| Formula | Functional | Remark | Result |
|---|---|---|---|
| a-In0.6Zn0.4O1.3 | r²SCAN+rVV10 | a learned potential made the glass | density 6.43 g/cm³ |
| amorphous Fe0.73Mo0.05B0.22 alloy | r²SCAN | a learned potential made the glass | density 7.470 g/cm³; mean coordination 12.2; mean bond length 2.482 Å; formation energy 0.037 eV/atom |
| a-Y0.48Zr0.3Al0.22O1.65 | r²SCAN+rVV10 | a learned potential made the glass | density 4.906 g/cm³; Young's modulus 124.087 GPa; mean coordination of the cations 5.973; mean bond length 2.163 Å; formation energy -3.666 eV/atom |
| a-Sn0.13Ge0.13Si0.11Te0.63 | r²SCAN+rVV10 | a learned potential made the glass | density 5.27 g/cm³ |
| a-Si0.69Li0.24B0.07O1.605 | r²SCAN+rVV10 | a learned potential made the glass | density 2.200 g/cm³; Young's modulus 53.143 GPa; mean coordination of the cations 3.792; mean bond length 1.683 Å; formation energy -2.854 eV/atom |
| a-Ta0.54Nb0.21Zr0.15Hf0.1O2.375 | r²SCAN+rVV10 | a learned potential made the glass | density 6.83 g/cm³ |
| a-Ta0.5Ti0.35Bi0.15O2.175 | r²SCAN+rVV10 | a learned potential made the glass | density 6.78 g/cm³ |
| amorphous Ti59Zr24Co17 | r²SCAN | a learned potential made the glass | density 5.74 g/cm³ |
| a-Si0.15Se0.85 | r²SCAN+rVV10 | a learned potential made the glass | density 3.79 g/cm³ |
| amorphous Fe0.72Co0.11P0.17 alloy | r²SCAN | a learned potential made the glass | density 7.317 g/cm³; mean coordination 12.35; mean bond length 2.557 Å; formation energy -0.085 eV/atom |
| a-Ge0.2Te0.3Se0.25S0.25 | r²SCAN+rVV10 | a learned potential made the glass | density 4.20 g/cm³ |
| a-Si0.95B0.05O1.98 | r²SCAN+rVV10 | a learned potential made the glass | density 2.239 g/cm³; Young's modulus 64.511 GPa; mean coordination of the cations 3.951; mean bond length 1.611 Å; formation energy -2.948 eV/atom |
| amorphous Fe75B15Hf10 | r²SCAN | a learned potential made the glass | density 8.60 g/cm³ |
| a-As0.37Sb0.22Te0.41 | r²SCAN+rVV10 | a learned potential made the glass | density 5.558 g/cm³; Young's modulus 21.945 GPa; mean coordination 2.697; mean bond length 2.714 Å; formation energy 0.067 eV/atom |
| amorphous hafnium lanthanum aluminum oxynitride (La/(Hf+La+Al) = 0.38, Al/(Hf+La+Al) = 0.19, N/(N+O) = 0.26) | r²SCAN+rVV10 | a learned potential made the glass | density 7.204 g/cm³; Young's modulus 106.348 GPa; mean coordination of the cations 5.780; mean bond length 2.255 Å; formation energy -3.087 eV/atom |
| a-Si0.79Al0.15P0.06O1.96 | r²SCAN+rVV10 | a learned potential made the glass | density 2.295 g/cm³; Young's modulus 68.655 GPa; mean coordination of the cations 4.000; mean bond length 1.634 Å; formation energy -2.934 eV/atom |